According to hybrid DFT (HSE06), Al2CuAgS4 (I-42m) has a calculated lowest direct bandgap of 2.60 eV, a calculated band gap with SOC of 2.58 eV, a density of 3.68 g/cm^3 and an E_hull (compound itself excluded from the hull) of 38 meV/atom.
At the DFT (r2SCAN) level, the (210) surface of A15 trichromium silicide shows a surface energy of 2.52 J/m^2.
At the DFT (r2SCAN) level, the (112) surface of BiPd2 (I4/mmm) shows a surface energy of 0.91 J/m^2.
According to DFT (r2SCAN), TiMgN2 (I-42d) has a B_0 of 151 GPa.
At the DFT (r2SCAN) level, Ag3Cu5 (P4/mmm) shows a volume per atom of 13.7 Å³/atom.
According to DFT (r2SCAN), the (301) surface of Ni4YGe2 (P4_2/mnm) (no spin) has a surface energy of 1.69 J/m^2.
At the optB86b-vdW level, MgSeO4 (magnesium selenate) (Cmcm) shows a calculated band gap of 2.96 eV.
According to DFT (r2SCAN), Hf7Ca2O16 (R-3) has a clamped-ion permittivity ε_∞ computed with the r2SCAN functional of 4.23.
According to r2SCANh, B2AsP (I-42d) has a calculated lowest direct bandgap of 2.05 eV, a calculated band gap with SOC of 1.82 eV, a density of 4.22 g/cm^3 and an E_hull (compound itself excluded from the hull) of 11 meV/atom.
At the DFT (r2SCAN) level, Cu16Ni47Y (I4/mmm) shows a B_0 of 196 GPa.
At the r2SCAN+U level, Mn2Fe3WP6O24 (R3) shows a rigidity modulus of 56 GPa and an E of 148 GPa.
At the r2SCAN+rVV10 level, ThY2N (Immm) (remark: the magnetic order is undecided) shows a largest local moment of 0.06 μ_B, a magnetisation μ_0M of 0.07 T and a magnitude of the spin polarisation of the Fermi-level density of states of 4 %.